First-principles data

PET-MAD predicts that the (112) tetragonal TiFeNi4Al2 surface in P4/mmm has an adsorption energy of intact NH3 from a machine-learned potential, with geometries optimized by the same potential of -1.25 eV.